First-principles data

ZrNb2C2 (zirconium niobium carbide) (Immm), (100) surface plane, film thickness 4.8 Å by BEEF-vdW -> workfunction 3.7 eV
Hf3Zr2N4 (hafnium zirconium nitride) (C2/m), (110) surface plane, film thickness 6.0 Å by r²SCAN -> calculated E_gap 0.0 eV
Pb3SnSeTe3 (P4mm), Bi substituting for Te (next to 6 Pb), 1 in 12 by HSE06 -> calculated largest energy gap near the Fermi level 0.314 eV, calculated HOMO-LUMO energy gap ΔEHL 0.000 eV
Co2HfSi2 (cobalt hafnium silicide) (I4/mmm) by LDA -> near-Fermi-level density of states (DOS, window half-width ≈ 0.4 eV) 0.568 states/eV per atom
CaNiSiGe2 (I4mm), (100) surface, 4.2 Å film by HSE06 (remark: doubtful: it includes the strain energy of another functional's geometry) -> surface energy per unit area 0.9 J m⁻²
Ba2CaMoO6 (barium calcium molybdenum oxide) (C2/m), (010) surface plane, film thickness 5.9 Å by HSE06 -> EA 1.9 eV
intermetallic VMo4(001) surface (C2/m), film thickness 10.7 Å by LDA (remark: doubtful: it includes the strain energy of another functional's geometry) -> surface energy per unit area 3.5 J m⁻²
Ga2MnS3Te (P1), zinc-on-gallium substitution (Zn_Ga) (site 1 of 2), sublattice concentration 1/10 by GGA-PBEsol -> ΔE_sub 0.5 eV
CaMgIn (P4/nmm), (100) surface, 13.3 Å film by rev-vdW-DF2 (remark: doubtful) -> near-Fermi-level density of states (DOS, window half-width ≈ 0.2 eV) 0.521 states/eV per atom
Rb2KCu3As2 (rubidium potassium copper arsenide) (R-3m) by r²SCAN -> cell parameter a 5.981 angstrom, cell parameter along the c axis 20.63 angstrom
Au14CuGe (gold copper germanide) (Amm2), neutral germanium-on-gold antisite defect (Ge_Au) (site 4 of 7), 32-atom cell, μi = μi(pure element) by HSE06 (remark: doubtful: it includes the strain energy of another functional's geometry) -> defect formation energy 0.3 eV
In3GaN4 (P-4m2), B substituting for Ga, 1 in 8 by r²SCAN -> cell parameter a 3.409 angstrom, cell parameter along the c axis 9.780 angstrom, average nearest-neighbor distance at the 4-coordinate dopant site 1.682 angstrom, ΔV_atom/V_atom -1.691 %
intermetallic CrMo2Co5 (Cmmm) by GGA-PBEsol -> longitudinal wave velocity of the polycrystalline aggregate 6.935 km/s, speed of sound (shear waves, polycrystal) 3.812 km/s, Debye characteristic temperature from elastic data 563.5 K
intermetallic Sc5Ag4Tl (P4/mmm) by GGA-PBEsol -> calculated E_gap 0.0 eV
Al4Ga4P5As3 (Pmm2), neutral native phosphorus interstitial (P_i), 32-atom cell, μi = μi(pure element) by MACE-MPA-0+D3(BJ) (machine-learned potential) -> defect formation energy 2.6 eV
Ta3C2N (Ama2) by GGA-PBEsol -> formation energy -0.6 eV/atom
CuInSn2 (P4/mmm), Ga substituting for In, 12.5% Ga by LDA (remark: doubtful: the k-mesh, or the interpolation on it, may be too coarse) -> near-Fermi-level density of states (DOS, window half-width ≈ 0.4 eV) 0.387 states/eV per atom
Cs2PdAuO4 (cesium palladium gold oxide) (Amm2), (010) surface plane, film thickness 7.8 Å by BLYP (remark: doubtful: it includes the strain energy of another functional's geometry) -> surface energy per unit area 0.2 J m⁻²
Al5GaP3As3 (Pmm2) by DSH -> calculated largest energy gap near the Fermi level 2.264 eV, calculated HOMO-LUMO energy gap ΔEHL 2.264 eV
Mn2Zn5Ga (Pbam) by GGA-PBEsol -> near-Fermi-level density of states (DOS, window half-width ≈ 0.4 eV) 0.461 states/eV per atom, electron spin polarization in an energy window around EF -8.84 %, max. atomic spin moment ms 2.693 μB
K2AgAuS2 (potassium silver gold sulfide) (C2/m), (010) surface plane, film thickness 12.6 Å by TM -> calculated E_gap 2.1 eV
intermetallic BaCaAu10 (Pmmm), neutral gold vacancy (V_Au) (site 1 of 5), 24-atom cell, μi = μi(pure element) by r²SCAN -> defect formation energy 0.5 eV
Zn7S4Te3 (R3m), selenium-on-tellurium substitution (Se_Te) (site 1 of 3), sublattice concentration 1/9 by optPBE-vdW (remark: doubtful: it includes the strain energy of another functional's geometry) -> ΔE_sub -0.7 eV
HgCd2SeTe2 (Cmc21), phosphorus-on-selenium substitution (P_Se), sublattice concentration 1/6 by HLE16 -> calculated largest energy gap near the Fermi level 1.008 eV, calculated HOMO-LUMO energy gap ΔEHL 0.000 eV